Calculated properties

Formula & Symmetry & Case & Functional & Calculated direct band gap [eV] & Directionally averaged hole effective mass (harmonic mean) [mₑ] \\
\hline
BaBi$_2$O$_4$ & R$\bar{3}$m & 2D form, 1-layer slab & HISS & 4.713 & 0.648 \\